According to r2SCAN, hexagonal CsNb$_5$W$_4$Si$_{18}$N$_{36}$ [P$\bar{6}$] has a computed energy band gap of 0.00 eV.
According to r²SCANh, orthorhombic Ca$_6$Cu$_6$BiSbP$_4$ [Amm2] has a density of 4.80 g/cm3 and a formation energy with respect to competing phases of 206 meV atom⁻¹.
At the r²SCAN+rVV10 level, the monoclinic K$_2$PbSnBr$_2$Cl$_4$ (21$\bar{1}$) surface [P2$_1$/c] shows a surface energy γ of 0.22 J m-2.
At the r2SCAN level, orthorhombic Ni$_2$RuMoRe$_2$O$_{11}$F [Amm2] shows a density of 7.56 g/cm3, a formation energy with respect to competing phases of 46 meV atom⁻¹, a cohesive energy of 5.46 eV atom⁻¹ and a density of states at the Fermi level of 0.13 per eV per atom.
At the r2SCAN level, a (110) slab of cubic gallium trifluoride (GaF$_3$) [Pm$\bar{3}$m] shows a surface energy γ of 0.63 J m-2.
At the r2SCAN level, cubic KSrIrTaO$_6$ [F$\bar{4}$3m] shows a largest site-resolved magnetic moment of 0.44 μB, a magnetic polarization J of 0.09 T, a magnitude of the spin polarization at the Fermi level of 87 % and an energy change from FM to the most stable non-FM ordering of 20 meV per magnetic atom.
According to r²SCAN+U, IrVO4 [P21] has a largest site-resolved magnetic moment of 0.72 μB, a magnetic polarization J of 0.00 T and a magnitude of the spin polarization at the Fermi level of 59 %.
According to r2SCAN, the hexagonal YNb$_4$S$_8$ (0001) surface [P6$_3$/mmc] has a WF of 2.73 eV.
According to r2SCAN, tetragonal Co$_5$ZnGa$_4$ [P4/mmm] has a net magnetization of 0.00 μB/atom.
At the r²SCAN+U level, orthorhombic LiCuO$_2$ [Cmcm] shows a net magnetization of 0.00 μB/atom.
Experiment gives SO3 (P21/c) a density of 2.42 g/cm³ (asbestos-like form). Experiment gives SO3 (phase not stated) a cohesive energy of 1480.8 kJ/mol (enthalpy of atomisation at 298 K). At the r2SCAN level, β-sulphur trioxide shows a density of 2.39 g/cm3 and a cohesive energy of 3.99 eV atom⁻¹.
According to DD-r²SCANH, hexagonal MgAl$_2$C$_2$ [P6$_3$mc] has a DD-r²SCANH direct–fundamental gap difference E$_g$,dir − E$_g$ of 0.89 eV.
According to r²SCAN+U, triclinic Ca$_8$AlV$_3$O$_{16}$ [P$\bar{1}$] has a density of 3.82 g/cm3 and a formation energy with respect to competing phases of 28 meV atom⁻¹.
At the r²SCAN+rVV10 level, tetragonal SmAgTe$_2$ [P$\bar{4}$2$_1$m] (remark: 4f levels left out) shows a computed energy band gap of 1.07 eV.
At the HSEsol level, monoclinic Na$_5$AgGe$_2$Se$_7$ [C2/c] shows an enthalpy of formation of -0.84 eV atom⁻¹.
At the HSE06 level, triclinic Hg$_2$Mo$_3$I$_7$Br [P$\bar{1}$] shows a computed direct gap E$_g$^dir of 2.49 eV.
At the optB86b-vdW level, Tl2BaTe2 [R-3m] shows a volume of 38.4 A^3/atom.
According to r2SCAN, hexagonal MgTa$_2$B$_6$ [P6/mmm] has a density of 8.97 g/cm3, a formation energy with respect to competing phases of 88 meV atom⁻¹, a cohesive energy of 6.66 eV atom⁻¹ and a density of states at the Fermi level of 0.25 per eV per atom.
At the G0W0@r²SCAN (with r²SCAN's spin-orbit coupling added) level, triclinic Na$_2$Sn$_3$O$_7$ [P$\bar{1}$] shows a computed minimum direct band gap (G0W0+SOC) of 4.89 eV and a computed offset of the smallest direct gap above the band gap in G0W0 with SOC of 0.14 eV.
According to PBEsol, monoclinic Cs$_3$CuWSeS$_4$ [P2$_1$/m] has an enthalpy of formation of -0.89 eV atom⁻¹.
According to r²SCAN+rVV10, orthorhombic AcCdSbSe [Pmmn] has a net magnetization of 0.00 μB/atom.
According to HSE06, rhombohedral Ba$_3$SnSi$_3$Se [R3c] has a computed direct gap E$_g$^dir of 1.46 eV and a computed band gap in the presence of spin-orbit coupling of 1.46 eV.
At the r²SCAN+rVV10 level, rhombohedral Ca$_3$GeTe$_4$ [R3m] shows an enthalpy of formation of -1.44 eV atom⁻¹.
According to r2SCAN, the orthorhombic CuTiRuO$_6$ (001) surface [Pna2$_1$] (remark: may be polar) has a surface energy γ of 0.78 J m-2.